rev-vdW-DF2 run on gaseous TiC10H27N3Si, the monomer of Ti2(C6H15NSi)2(NMe2)4 (C6H15NSi has SMILES CC[Si]([N-2])(CC)CC), from the crystalline phase in P21/c with Z_prim = 2 finished: lowest harmonic wavenumber = 4 cm-1
rev-vdW-DF2 run on gaseous Ni(tmeda)(acac)2, from the crystal with space group Pc, 2 formula units per primitive cell finished: lowest harmonic wavenumber = 27 cm-1